Simulation summary

ThPoS (Pnma) was studied in DFT-HSE06, where its theoretical minimum direct energy gap equals 0.63 eV, its theoretical band gap in the presence of spin-orbit coupling equals 0.12 eV and its theoretical direct band gap with SOC equals 0.20 eV.
Within DFT-HSE06, At2Gd2Ge (P-3m1) is found to have a theoretical minimum direct energy gap of 0.90 eV.
Within DFT-HSE06, Ca3P2Pt (Pnma) is found to have a theoretical minimum direct energy gap of 0.47 eV, a theoretical band gap in the presence of spin-orbit coupling of 0.46 eV and a theoretical direct band gap with SOC of 0.51 eV.
Cs2HfSe3 (Cmcm) was studied in r2SCAN+rVV10, where its theoretical minimum direct energy gap equals 1.89 eV and its theoretical band gap in the presence of spin-orbit coupling equals 1.86 eV.
Au4Sn4Ti3 (I-42m) was studied in DFT-HSE06, where its theoretical minimum direct energy gap equals 1.11 eV, its theoretical band gap in the presence of spin-orbit coupling equals 0.61 eV and its theoretical direct band gap with SOC equals 1.05 eV.
Within DFT-HSE06, ZnWO4 (C2/c) is found to have a theoretical minimum direct energy gap of 5.00 eV, a theoretical band gap in the presence of spin-orbit coupling of 4.69 eV and a theoretical direct band gap with SOC of 5.00 eV.
Within DFT-HSE06, Cu2HgSiTe3Se (Cm) is found to have a theoretical minimum direct energy gap of 0.81 eV, a theoretical band gap in the presence of spin-orbit coupling of 0.56 eV and a theoretical direct band gap with SOC of 0.67 eV.
Sr3BiO6 (R-3) was studied in DFT-HSE06, where its theoretical minimum direct energy gap equals 0.47 eV.
Within DFT-r2SCAN, cubic O7P2Th is found to have a theoretical minimum direct energy gap of 6.10 eV and a theoretical band gap in the presence of spin-orbit coupling of 6.07 eV.
AgCrRb2S4 (Fddd) was studied in DFT-HSE06, where its theoretical minimum direct energy gap equals 1.40 eV.
Within DFT-HSE06, LiNbO8P2 (C2/m) is found to have a theoretical minimum direct energy gap of 4.48 eV and a theoretical band gap in the presence of spin-orbit coupling of 4.39 eV.
Within DFT-HSE06, O4PdRu (P2_1/c) is found to have a theoretical minimum direct energy gap of 0.73 eV.
Cl4FGaK2 (P4/mmm) was studied in DFT-HSE06, where its theoretical minimum direct energy gap equals 4.95 eV and its theoretical band gap in the presence of spin-orbit coupling equals 4.81 eV.
Within DFT-HSE06, C12H17NO4 (P-1) is found to have a theoretical minimum direct energy gap of 3.32 eV and a theoretical band gap in the presence of spin-orbit coupling of 3.31 eV.
Al2Co3O12Si3 garnet was studied in DFT-HSE06, where its theoretical minimum direct energy gap equals 5.04 eV.
Within r2SCAN+U+rVV10, Br6Cs2InV (Fm-3m) is found to have a theoretical minimum direct energy gap of 0.60 eV.